{"formula": "MoCoNi2Si5", "sg": "Imm2", "xc": "r2SCAN", "average volume per atom [Å^3/atom]": 13}
{"formula": "AlVNb2O8", "sg": "Cm", "case": "collinear AFM, moments changing sign from one (110) plane to the next", "xc": "r2SCAN", "average volume per atom [Å^3/atom]": 12}
{"formula": "BaCaPBr", "sg": "R-3m", "xc": "LAK", "average volume per atom [Å^3/atom]": 35}
{"formula": "SrPd2AsP3", "sg": "Imm2", "case": "-1.6% equibiaxial strain in (010)", "xc": "r²SCAN+SOC", "average volume per atom [Å^3/atom]": 20}
{"formula": "La2PAs", "sg": "Fd-3m", "xc": "PBEsol", "average volume per atom [Å^3/atom]": 28}
{"formula": "SrIr2P2", "sg": "I4/mmm", "case": "-1.5% [110] uniaxial strain", "xc": "SG4", "average volume per atom [Å^3/atom]": 18}
{"formula": "CuAg3Cd2Ge2S4Se4", "sg": "C2", "xc": "HSE06", "average volume per atom [Å^3/atom]": 24}
{"formula": "Hf4TiAl3", "sg": "Fmmm", "xc": "r2SCAN", "average volume per atom [Å^3/atom]": 19}
{"formula": "Sc3Sb2Se", "sg": "Immm", "xc": "SG4", "average volume per atom [Å^3/atom]": 23}
{"formula": "TaNb11", "sg": "Immm", "case": "+1% equibiaxial strain in (010)", "xc": "GFN1-xTB (tight binding)", "average volume per atom [Å^3/atom]": 19}
{"formula": "MgPb2ZnSe4", "sg": "I-4", "xc": "PET-OMat-S (machine-learned potential)", "average volume per atom [Å^3/atom]": 32}
{"formula": "Sb2GeTe4", "sg": "I-4m2", "xc": "PET-MAD-S 1.6 (machine-learned potential)", "average volume per atom [Å^3/atom]": 32}